crystal, space group, case, theory, remark, result
RuCoNi₂Si₈ (ruthenium cobalt nickel silicide), #123, "Ni-site Au, 1 of 4 replaced", r2SCAN, -, density of states within about 0.4 eV of the Fermi energy 0.246 states/eV per atom
ordered AgAsS₁.₅Te₁.₅, #8, -, PBE, -, density of states within about 0.4 eV of the Fermi energy 0.328 states/eV per atom
SnGe5Si2, P3m1, "Sb substituting for Sn, 1 in 4", rSCAN, -, density of states within about 0.4 eV of the Fermi energy 0.175 states/eV per atom
PbSiGe₂, #156, "neutral missing Pb atom (next to 4 Ge), 32-atom supercell", LDA, -, density of states within about 0.4 eV of the Fermi energy 0.287 states/eV per atom
PtTe, R-3m, -, r2SCAN+D3(BJ), -, density of states within about 0.4 eV of the Fermi energy 0.430 states/eV per atom
nickeline (NiAs), -, -, PBE, -, density of states within about 0.4 eV of the Fermi energy 0.567 states/eV per atom
MoReSn2S8, P3m1, -, LDA, -, density of states within about 0.4 eV of the Fermi energy 0.249 states/eV per atom
Nb₂TiVSe₈ (niobium titanium vanadium selenide), #12, -, PBEsol, -, density of states within about 0.4 eV of the Fermi energy 0.604 states/eV per atom; electron spin polarization in an energy window around EF 25.36 %; largest atomic spin magnetic moment 1.264 μB
Nb2AlC MAX phase, P63/mmc, "W substituting for Nb, 1 in 16", r2SCAN+SOC, -, density of states within about 0.4 eV of the Fermi energy 0.346 states/eV per atom
Mo-Cu-Al compound Mo₂CuAl₅, #123, "Al-site Hg (next to 6 Al, 2 Cu and 4 Mo), 5% Hg-doped", PBEsol, -, density of states within about 0.4 eV of the Fermi energy 0.219 states/eV per atom
Zr-Re compound ZrRe₂, #194, "neutral missing Re atom (site 1 of 2), 36-atom supercell", PBEsol, "doubtful: the average over energy may be far from the value at the Fermi level itself, and can even change the other way", density of states within about 0.4 eV of the Fermi energy 0.892 states/eV per atom
AgHf2Sb3, P-4m2, "Y substituting for Hf, 1 in 8", PBEsol, -, density of states within about 0.4 eV of the Fermi energy 0.481 states/eV per atom